First-principles data

| formula | system | functional | remark | segregation energy relative to a substitutional site in bulk Ta (negative = favorable segregation) [eV] |
|---|---|---|---|---|
| Si at the Σ5 (310)[001] symmetric tilt grain boundary in bcc Ta | substituting on the most compressed Ta site, one solute atom per 1.04 nm² | r²SCAN | this method missed its lab check | -0.69 |